DFT-r2SCAN gives rhombohedral Ba3 Li1 O6 Os1 in R-3c, #167 a Néel temperature of 70 K, a mean-field estimate of the ordering temperature of 111 K, a Curie–Weiss θ of -109 K, a bandwidth of spin-wave excitations of 20 meV, a maximum spin wave speed c_max of 15 km/s and a lowest magnon propagation speed of 6.8 km/s. r2SCAN+rVV10 gives monoclinic Ag1 Br4 Cs1 Sr1 in P21/m, #11 a principal component of the electric field gradient at the cesium site of -5.68 ×10²¹ V/m², an EFG asymmetry parameter η at the Cs site of 0.08, a magnitude of the Cs quadrupole coupling constant of 0.471 MHz, a highest-frequency Cs NQR line of 0.101 MHz, a principal component of the electric field gradient at the silver site of -3.21 ×10²¹ V/m² and an EFG asymmetry parameter η at the Ag site of 0.49. r2SCAN+rVV10 gives triclinic C22H38F6MnN8O4P in P-1, #2 a principal component of the electric field gradient at the manganese site of -2.27 ×10²¹ V/m², an EFG asymmetry parameter η at the Mn site of 0.73, a magnitude of the Mn quadrupole coupling constant of 18.1 MHz, a highest-frequency Mn NQR line of 5.00 MHz, a principal component of the electric field gradient at the phosphorus site of 0.56 ×10²¹ V/m² and an EFG asymmetry parameter η at the P site of 0.58. DFT-r2SCAN gives cubic Ca8 N4 Se1 in F-43m, #216 a shear modulus G of 12.7 GPa, a Young's modulus E of 35.2 GPa, a negative ratio of transverse to axial strain of 0.39, a density of 2.53 g/cc, a K of 52.9 GPa and a universal anisotropy index (5G_V/GR + KV/KR − 6) of 3.4. DFT-r2SCAN predicts that orthorhombic Mo3 V4 W1 in Pmmm, #47 has a hyperbolic bandwidth of 0.00 eV and a mean imaginary dielectric constant ε₂ due to interband transitions at wavelengths of 800 to 2500 nm of 32. r2SCAN+U predicts that La2NiIrO6 in P21/c has a mean Bader charge on lanthanum atoms of 2.16 e, a mean Bader charge on nickel atoms of 1.34 e, a mean Bader charge on iridium atoms of 1.68 e and a mean Bader charge on oxygen atoms of -1.22 e. DFT-r2SCAN predicts that cubic Hf3 O1 Zr1 in Pm-3m, #221 has a formation energy from the elements of -1.11 eV atom⁻¹. r2SCAN shifted to the HSE06 gap gives olivine-type NaTbGeO4 (remark: 4f levels left out) a lowest photon energy with direct absorption coefficient α_dir ≥ 1 μm⁻¹ of 5.72 eV, a theoretical absorption onset energy minus bandgap of 0.25 eV, a lowest photon energy with direct absorption coefficient α_dir ≥ 10 μm⁻¹ of 6.52 eV, a direct absorption coefficient at 589 nm of 0.00 per μm and an ideal solar cell efficiency for a 0.5 μm thick absorber with direct absorption only of 0.0 %. r2SCAN+rVV10 predicts that monoclinic Bi2 Pd1 Rh1 Sr1 in P21/m, #11 has a ⟨V_Bader⟩(Sr) of 20.2 Å^3, a ⟨V_Bader⟩(Rh) of 22.6 Å^3, a ⟨V_Bader⟩(Pd) of 24.4 Å^3 and a ⟨V_Bader⟩(Bi) of 27.9 Å^3. DFT-r2SCAN predicts that tetragonal Ge3 La6 N2 in I4/mmm, #139 has a bulk elastic modulus of 63 GPa. DFT-r2SCAN gives hexagonal Cu4 La1 Ni1 in P-6m2, #187 a volume-normalised absorption cross-section of a small spherical particle in water over 400–700 nm of 21 μm²/μm³ and a volume-normalised absorption cross-section of a small spherical particle in water over 700–1350 nm of 4.8 μm²/μm³. DFT-r2SCAN predicts that VNiSb2 in Pnma has a net spin moment of 0.00 μB per atom. DFT-r2SCAN gives monoclinic Ag2 Au1 F6 Ga1 in C2/m, #12 an energy separation between the two highest valence bands of 0.09 eV. DFT-r2SCAN predicts that orthorhombic Co1 Zn1 in Pmma, #51 has a Co 3d orbital occupancy per atom of 7.9, a Co 3d-band center vs. EF (occupied states) of -2.67 eV, a Zn 3d orbital occupancy per atom of 10 and a Zn 3d-band center vs. EF (occupied states) of -7.80 eV. r2SCAN+rVV10 gives orthorhombic La2 P1 Si1 in Cmcm, #63 (remark: metallic, and in good metals electrons carry most of the heat) a B/G ratio of 1.78, a longitudinal elastic wave velocity (vl) of 4.96 km/s, a S-wave velocity VS of 2.81 km/s, an average sound velocity of 3.13 km/s, a Debye temperature TD of 310 K and a theoretical minimum κL of 0.65 W m⁻¹ K⁻¹. r2SCAN+rVV10 gives rhombohedral Al1 Ba1 Cu1 Sr1 in R3m, #160 a saturation magnetic polarisation Js of 0.040 T and a spin polarization at the Fermi level of 47 %. DFT-r2SCAN gives hexagonal S1 Si3 Zr5 in P63/mcm, #193 a ⟨V_Bader⟩(Zr) of 14.9 Å^3, a ⟨V_Bader⟩(Si) of 23.9 Å^3 and a ⟨V_Bader⟩(S) of 18.1 Å^3. DFT-r2SCAN gives SrCu2GeS4 in P3221 a theoretical hydrostatic deformation potential of the lowest direct gap (dE/d ln V) of -4.65 eV and a K of 64.7 GPa. DFT-r2SCAN gives orthorhombic Ag3 Ca4 Ga1 in Pmm2, #25 a bulk elastic modulus of 38 GPa. r2SCAN+rVV10 gives triclinic C12H16N2O5S in P-1, #2 a DOS effective mass md* of the conduction band of 5.5 m0, an effective density of states at the conduction band edge at room temperature of 3.2e+20 cm⁻³, a ΔE to next CB of 0.09 eV, a hole effective mass mh* of 11 m0, a DOS effective mass m*_DOS (holes) of 10 m0 and a valence band effective density of states Nv at room temperature of 8.4e+20 cm⁻³. DFT-r2SCAN gives trigonal Al2 Ce1 Ge2 in P-3m1, #164 a net spin moment of 0.00 μB per atom. DFT-r2SCAN gives Y3V2N6 in I4/mmm a volume of 12.2 Å³ per atom. DFT-r2SCAN gives Pd2Al in Pnma a stiffness matrix element C11 of 243 GPa, a stiffness matrix element C12 of 141 GPa, a stiffness matrix element C13 of 114 GPa, a stiffness matrix element C22 of 252 GPa, a stiffness matrix element C23 of 155 GPa and a stiffness matrix element C33 of 263 GPa. r2SCAN+U+rVV10 predicts that HgMnBr4 in R-3m has a theoretical Eg^dir of 2.40 eV and a theoretical Eg^SOC of 2.29 eV.